Computed values

Calculations on MgCuGaSe₃ [Cm] with PBEsol yield a G_H of 21.61 GPa, a Hill Young's modulus E_H of 57.97 GPa, a Poisson's ratio (Hill) of 0.341, a longitudinal acoustic velocity (polycrystalline average) of 4.353 km/s and a polycrystalline transverse sound velocity of 2.136 km/s.
With PET-OMat-S (machine-learned potential), we obtain for YNiP₂ [I4̄m2] a G_H of 79.05 GPa, a Hill Young's modulus E_H of 194.4 GPa, an elastic tensor component C11 of 218.3 GPa, an elastic tensor component C12 of 78.87 GPa, an elastic tensor component C13 of 71.16 GPa and an elastic tensor component C33 of 200.4 GPa.
Calculations on MnCu2Ga [P4/mmm] with SevenNet-0 (machine-learned potential) (remark: not the ground state) yield a G_H of 36.19 GPa, a Hill Young's modulus E_H of 97.02 GPa, an elastic tensor component C11 of 135.7 GPa, an elastic tensor component C12 of 90.62 GPa, an elastic tensor component C13 of 82.80 GPa and an elastic tensor component C33 of 130.0 GPa.
With Stillinger-Weber (force field), we obtain for CdHg₃TeSe₃ [Cm] a G_H of 19.73 GPa, a Hill Young's modulus E_H of 52.24 GPa, a maximum zone-centre vibrational frequency of the computational cell of 230.4 cm-1, a CdHg₃Se₄–CdHg₃Te₄ mixing energy (I4̄2m endmembers as reference) of 5.857 meV/atom, a Poisson's ratio (Hill) of 0.324 and a longitudinal acoustic velocity (polycrystalline average) of 3.153 km/s.
With PBEsol, we obtain for MoNb₆In [Pm3̄] a G_H of 71.89 GPa, a Hill Young's modulus E_H of 191.3 GPa, an elastic tensor component C11 of 326.6 GPa, an elastic tensor component C12 of 118.6 GPa, an elastic tensor component C44 of 55.93 GPa and a Poisson's ratio (Hill) of 0.330.
Calculations on CdB₂PbO₆ [R3̄] with SevenNet-0 (machine-learned potential) yield a G_H of 38.47 GPa, a Hill Young's modulus E_H of 102.1 GPa, an elastic tensor component C11 of 192.1 GPa, an elastic tensor component C12 of 90.21 GPa, an elastic tensor component C13 of 66.35 GPa and an elastic tensor component C33 of 106.8 GPa.
Calculations on ZnInGaSe₂STe [P1] with PET-OMAD-S+D3(BJ) (machine-learned potential) yield a G_H of 22.46 GPa, a Hill Young's modulus E_H of 56.97 GPa, a maximum zone-centre vibrational frequency of the computational cell of 319.1 cm-1, a ZnInGaSe₃Te–ZnInGaS₃Te mixing energy (P1 endmembers as reference) of 1.278 meV/atom, a Poisson's ratio (Hill) of 0.268 and a longitudinal acoustic velocity (polycrystalline average) of 3.616 km/s.
Calculations on Li₃Lu₃Zn₂Ag [P6̄2m] with SevenNet-l3i5 (machine-learned potential) yield a G_H of 16.34 GPa, a Hill Young's modulus E_H of 44.48 GPa, an elastic tensor component C11 of 69.36 GPa, an elastic tensor component C12 of 39.33 GPa, an elastic tensor component C13 of 49.14 GPa and an elastic tensor component C33 of 68.89 GPa.
Calculations on RbLiSe [P6̄m2] with PBEsol yield a G_H of 15.15 GPa, a Hill Young's modulus E_H of 37.40 GPa, an elastic tensor component C11 of 52.09 GPa, an elastic tensor component C12 of 17.23 GPa and an elastic tensor component C13 of 8.82 GPa.
Calculations on SrCa2Bi2 [P-3m1] with PET-OMat-S+D3(BJ) (machine-learned potential) yield a G_H of 15.59 GPa, a Hill Young's modulus E_H of 39.65 GPa, an elastic tensor component C11 of 54.17 GPa, an elastic tensor component C12 of 22.61 GPa, an elastic tensor component C13 of 22.41 GPa and an elastic tensor component C33 of 29.76 GPa.
Calculations on K2MgBrClI2 [Immm] with SevenNet-0 (machine-learned potential) yield a G_H of 6.95 GPa, a Hill Young's modulus E_H of 18.53 GPa, a maximum zone-centre vibrational frequency of the computational cell of 238.1 cm-1, a Poisson's ratio (Hill) of 0.334, a longitudinal acoustic velocity (polycrystalline average) of 2.951 km/s and a polycrystalline transverse sound velocity of 1.474 km/s.
With MACE-MPA-0 (machine-learned potential), we obtain for Sr₂Cu₃Ge [R3̄m] a G_H of 18.59 GPa, a Hill Young's modulus E_H of 48.94 GPa, an elastic tensor component C11 of 81.46 GPa, an elastic tensor component C12 of 28.40 GPa, an elastic tensor component C13 of 33.23 GPa and an elastic tensor component C33 of 53.38 GPa.